DFT results

Q: What does DFT-PBEsol give for the V_Co× defect in cobalt(II) aluminate (Fd-3m, No. 227) (simulation box of 56 atoms)?
A: The cell spin magnetic moment is 2.981 Bohr magnetons and the maximum atom-resolved spin moment is 2.452 Bohr magnetons.

Q: What does DFT-PBEsol give for the Cu_Zn defect in zinc chromite (I4₁/amd, No. 141) (1-in-4 replacement) (remark: doubtful)?
A: The cell spin magnetic moment is 0.017 Bohr magnetons and the maximum atom-resolved spin moment is 2.654 Bohr magnetons.

Q: What does DFT-PBEsol give for the V_Mg× defect (site 4 of 5) in Mg₅ZnO₆ (Cm, No. 8) (simulation box of 36 atoms)?
A: The cell spin magnetic moment is 2 Bohr magnetons and the maximum atom-resolved spin moment is 0.182 Bohr magnetons.

Q: What does DFT-PBEsol give for the W_Hf× defect in HfWO₅ (Pmc2₁, No. 26) (simulation box of 28 atoms) (remark: doubtful: the moment doesn't fit the electron count, so bands are partly filled on this k-mesh)?
A: The cell spin magnetic moment is 1.333 Bohr magnetons and the maximum atom-resolved spin moment is 0.292 Bohr magnetons.